Computed values

| compound | theory | work of separation (WoS) [J/m^2] | shortest interatomic distance across the interface [Å] | potential step due to the interface dipole [eV] |
|---|---|---|---|---|
| rhombohedral MgCN2(01-12) on trigonal CaMg2N2(10-11) | r²SCAN+rVV10 | 0.834 | 2.19 | 0.239 |